Computed values

compound	symmetry	theory	result
Hf3Si3N8	P31c	PBE	calculated band gap Eg 2.34 eV
KNbCl6	F-43m	optB88-vdW	volume 29.1 Å³ per atom